DFT results

RPBE on rescaled r²SCAN geometries run on additional O atom in a-Ti₄₂Si₈N₅₀, one cell, highest-energy saddle of the lowest-barrier percolating path, nearby atoms: Si 1.72 Å, Ti 2.15 Å, Ti 2.19 Å, Ti 2.71 Å, ZPE omitted (remark: not checked against measurements; the glass itself settled at a site, which makes this unsure; a saddle's energy may be too low, if the glass itself settled; a most stable site has a host atom moved to another place, and a lower one may have been missed; for H in metallic glasses such barriers are mostly above the measured ones; a learned potential made the glass) finished: energy barrier to diffusion E_diff = 3.60 eV
RPBE run on As at the Σ3 (110) twist grain boundary in bcc Mo, one solute atom per 0.84 nm² (remark: only its sign in r2SCAN was checked against measurements) finished: Rice-Wang strengthening energy per solute atom (positive = strengthening, negative = embrittling), solute in its most stable site on either fracture surface = -2.26 eV
r²SCAN on HSE06 geometries run on ordered Hf₀.₅Zr₀.₅O₂ in Pc, C–Y complex (C_O–Y_Zr), polar orthorhombic phase, Hf and Zr in alternate (001) planes, charge 0, spin 1/2, on the O site with 2 Hf and 1 Zr at a mean 2.11 Å, about C1 symmetry, nucleus: O with 1 C at 1.42 Å, 2 Hf at 2.10 to 2.88 Å and 1 Zr at 2.19 Å, 1.42 Å from the atom with the most spin (remark: this charge is never the stable one; in a test radical the isotropic part was over 25% off the all-electron value) finished: ¹⁷O Fermi contact term = -26.6 MHz, electron–nuclear dipolar coupling constant T for ¹⁷O (A∥ = A_iso + 2T) = -21.8 MHz
DD-PBE0 on HSE06 geometries run on rutile titanium dioxide, Ag atom occupying a Ti lattice site (Ag_Ti), charge 0, spin 1/2, about D2h symmetry, nucleus: Ag with 6 O at 2.00 to 2.09 Å, part of the defect and with the most spin (remark: transition-metal guests' couplings missed their lab check; this charge is never the stable one; the orbital term is left out, and may be large) finished: anisotropic ¹⁰⁷Ag hyperfine constant b (A_∥ = a + 2b) = -25.9 MHz
r²SCAN+rVV10 run on alpha-cristobalite SiO₂ (101) surface carrying 4.9 × 10¹⁴ single silanols/cm², band of the bend of OH bonded to C and Hf (mixed with the wag of CH2 bonded to C and O; twist of CH2 bonded to C and O; the higher in wavenumber of 2 such; one mode per cell) at the reacting site after the step O-HfCl3* + glycol → O-HfCl2(OCH2CH2OH)* + HCl (earlier: HfCl4 binds at O-H and loses Cl as HCl), slab model with a cell area of 1.6 nm² (remark: not checked against measurements; the product may have lower forms) finished: infrared intensity I_⊥ (per cell, field perpendicular to the surface plane) = 9.6 km/mol
HSE06 on r²SCAN geometries run on amorphous ternary oxide containing gallium and zinc in a mole ratio of 1 to 5, Zn atom (bonded to 3 O and 1 H; to 4 O without the defect; 1.76 Å from the defect) at an O vacancy holding one H (charge +1; as H on metal; the missing O was bonded to 1 Ga and 3 Zn; nearest metals Ga at 1.8 Å, Zn at 2.1 Å, Zn at 2.6 Å, Zn at 2.8 Å and Ga at 3.2 Å) (remark: such values missed their lab check; a learned potential made the glass) finished: ⁶⁷Zn quadrupole coupling C_Q (eQV_zz/h) = 24.5 MHz
r²SCAN+rVV10 run on bare α-Al2O3(0001), reaction WCl5 → WCl4* + Cl* (dissociative adsorption), computational cell spanning 1.37 nm^2 (remark: includes a rearrangement of the surface) finished: ΔZPE_ads (pre-reaction state) = 0.04 eV
HSE06 run on polar orthorhombic HfO₂ (space group Pca2_1) with 6.25% of the cations replaced by Mg and 12.5% by Nb, σ = 0, Hf₂₆Nb₄Mg₂O₆₄ SQS (one configuration), monodomain, direction 1 = longest axis, direction 3 = +P defined from the fluorite structure (remark: not checked against measurements) finished: elastic stiffness C44 = 90 GPa, elastic stiffness C55 = 76 GPa, elastic stiffness C66 = 121 GPa
HSE06 run on zinc-blende boron nitride, Si–vacancy complex (Si_B–V_B), lowest formation energy configuration for each q (remark: not checked against measurements) finished: ε(0/-1) − E_VBM at ΔV/V = -1.5% (hydrostatic) = 2.172 eV, ε(0/-1) − E_VBM at ΔV/V = +1.5% (hydrostatic) = 2.136 eV, ε(0/-1) − E_VBM at -2% (001) biaxial strain, lowest-energy orientation = 2.148 eV, ε(0/-1) − E_VBM at +2% (001) biaxial strain, lowest-energy orientation = 1.953 eV, ε(0/-1) − E_VBM for the lowest-energy orientation under [110] uniaxial stress at -1% strain = 2.065 eV, ε(0/-1) − E_VBM for the lowest-energy orientation under [110] uniaxial stress at +1% strain = 2.096 eV
optB88-vdW//rev-vdW-DF2 run on scission of surface-bound Ti(CH₃)₂ into surface-bound Ti(CH₃) and CH₃ on the Si/Ti termination of Ti₅Si₃(0001) (remark: this method puts whole depositions too far uphill; the program warned about an electronic state) finished: energy of reaction with all species adsorbed separately = -0.53 eV
B3LYP-D4/C-PCM run on the first intermediate in the aqueous cleavage of the Ge-O bond of Ge(OGeH3)2(OH)-OGeH3 (a cluster model of GeO2) by water, 3 further explicit waters, in pure water, associative path; at this point: adduct finished: Ge-O bond distance (bond to the leaving group) = 1.795 Å
r²SCAN on r²SCAN+rVV10 geometries run on bare β-Si3N4(10-10), Br atom (bonded to Si of the surface) of reacted HBr (split into Br (on Si) and H (on N)), coverage 0.76 per nm² (remark: other products may be lower) finished: ground-state q_Bader(Br) = -0.71 e, final-state Bader charge of Br, including the core-hole charge = 0.07 e, gain in QTAIM electron population of the adsorbate due to the core hole (exaggerates the charge transfer) = 0.22
harmonic transition-state theory on rev-vdW-DF2 run on the reaction CHCHCCHC* → CHCHCCH* + C* on Mo/Si-terminated tetragonal MoSi2(110) (remark: this method missed its lab check on barriers) finished: log10 k_fwd (s⁻¹) at 200 °C = -0.8, log10 k_fwd (s⁻¹) at 300 °C = 1.6, log10 k_fwd (s⁻¹) at 400 °C = 3.3, log10(k_rev/s⁻¹) at 300 °C, per site at unit coverages = 1.0
HSE06 run on baddeleyite-type hafnium oxide, Nb–S complex (Nb_Hf–S_O), lowest formation energy configuration for each q (remark: the supercell may bias an open shell's anisotropy; not checked against measurements) finished: dE_f/dε for biaxial strain in the (001) plane, tension positive, q = 0 = -243 meV/%, ∂E_form/∂ε for [100] uniaxial loading with free lateral relaxation, tensile strain positive, charge 0 = -15 meV/%
RPBE//rev-vdW-DF2 run on reaction of adsorbed Hf(NH₃)Br₃ to give adsorbed Hf(HBr)(NH₂)Br₂ on a slab of HfN(100) terminated by Hf/N (remark: this method puts whole depositions too far uphill; a structure isn't fully relaxed; a bond is so stretched that an adsorbate may be little more than its pieces) finished: energy of reaction with all species adsorbed separately = 1.24 eV
HISS run on interstitial O₂ molecule in 2:1:3 amorphous In-Ga-Zn oxide (ratio In:Ga:Zn), relative to O₂ in the gas phase, for E_F at the conduction band minimum (remark: a learned potential made the glass; not checked against measurements, and a related check on crystals missed; without dispersion) finished: standard deviation σ of ΔE_f(q = -1) over sites adjoining voids = 0.36 eV
r²SCAN on HSE06 geometries run on 2H-aluminum nitride, Re atom occupying an Al lattice site (Re_Al), charge +3, spin 1/2, about Cs symmetry, nucleus: N with 1 Re at 1.89 Å and 3 Al at 2.01 to 2.02 Å, 1.89 Å from the atom with the most spin finished: e²Qq/h (¹⁴N) = -1.21 MHz, atomic spin population (Voronoi partitioning) = 0.080 electrons
r²SCAN run on amorphous ternary oxide containing gallium and zinc in a mole ratio of 1 to 2, O atom (bonded to 2 Ga and 2 Zn; 2.49 Å from the defect) at an O vacancy holding one H (charge -1; as H on metal; the missing O was bonded to 1 Ga and 3 Zn; nearest metals Ga at 1.7 Å, Zn at 1.9 Å, Zn at 2.1 Å, Zn at 2.3 Å and Ga at 3.5 Å) (remark: not checked against measurements; a learned potential made the glass; metals trap two of the electrons, and in HSE06 such forms are almost never as stable as charge +1; without the cell's charged background, about 0.2 eV higher per unit of positive charge; with the core hole its sign may differ) finished: initial-state O 1s core-level binding energy shift relative to the O average in the defect-free film = 0.39 eV, initial-state ΔBE(O 1s) vs. the same atom without the defect = -0.35 eV
PW6B95-D3(BJ)//ωB97X-D3(BJ) run on gas-phase ligand exchange Ir(acac)(cod) + SiH(CH3)3 → IrH(cod) + Si(CH3)3(OC(CH3)(CHC(CH3)(O))), acac: acetylacetonate, cod: 1,5-cyclooctadiene (remark: not checked against measurements) finished: ΔH of reaction at 298 K = 139.2 kJ mol⁻¹
r²SCAN run on InGaZnO₄ in the amorphous state, In atom (bonded to 4 O; to 5 O without the defect; 2.57 Å from the defect) at an O vacancy (charge +2; the missing O was bonded to 1 In, 1 Ga and 2 Zn; nearest metals Zn at 2.2 Å, Zn at 2.4 Å, Ga at 2.5 Å, In at 2.6 Å and Ga at 3.5 Å) (remark: not checked against measurements; a learned potential made the glass; without the cell's charged background, about 0.2 eV higher per unit of positive charge; with the core hole its sign may differ) finished: initial-state In 1s core-level binding energy shift relative to the In average in the defect-free film = 0.73 eV, initial-state ΔBE(In 1s) vs. the same atom without the defect = 0.38 eV
HSE06 on r²SCAN geometries run on a-In–Ga–Zn–O with cation ratio In:Ga:Zn = 1:2:1, O atom (bonded to 2 Ga and 1 Zn at 1.84 to 1.98 Å), pristine structure from quench run 7 (remark: such values missed their lab check; a learned potential made the glass) finished: oxygen-17 quadrupolar coupling C_Q = 3.97 MHz
LAK on r²SCAN geometries run on amorphous ternary oxide containing indium and zinc in a mole ratio of 2 to 1, O atom (bonded to 3 In and 1 Zn; 3.22 Å from the defect) at an O vacancy (charge +2; the missing O was bonded to 3 In; nearest metals In at 2.4 Å, In at 2.5 Å, Zn at 2.8 Å, In at 3.2 Å and In at 3.4 Å) (remark: such values missed their lab check; a learned potential made the glass) finished: oxygen-17 quadrupolar coupling C_Q = -1.00 MHz
RPBE//rev-vdW-DF2 run on N₂H₄ adsorbed on the (0001) surface of Ru precovered with 1.3 chd per nm², 1.59 nm² cell, chd: 1,3-cyclohexadiene (remark: the same calculation in rev-vdW-DF2 missed its lab check on clean surfaces; the search may have missed a lower arrangement of the layer; the clean surface's cell may differ in width) finished: change in adsorption energy relative to the clean surface (positive = weaker binding) = 0.34 eV
r²SCAN on r²SCAN+rVV10 geometries run on Ni(111) (clean surface), C atom (in C6H5CoO; bonded to H, 2 C and Co; one of 5 alike) of the adsorbed product of the step CoCp(CO)2 → Co(C5H5)(CO)* + CO*, areal coverage of 1.20 per square nanometer (remark: the product may have lower forms) finished: ground-state q_Bader(C) = -0.08 e, final-state Bader charge of C, including the core-hole charge = -1.25 e, gain in QTAIM electron population of the adsorbate due to the core hole (exaggerates the charge transfer) = 0.77, max–min spread in initial-state C 1s chemical shifts among like atoms = 0.15 eV